We ran r²SCAN on an interstitial H atom in Hf4CN3 (R-3m, #166) and found that its binding energy of a single interstitial H atom is -1.40 eV, its ΔV_rel(H_i) is 3.3 Å3 and its net cell magnetic moment change ΔM for one added H atom is 0.00 μB.
We ran r²SCAN on an interstitial H atom in Gd2Si2O7 (P21/c, #14) (remark: may include the filling of a band) and found that its binding energy of a single interstitial H atom is -2.21 eV.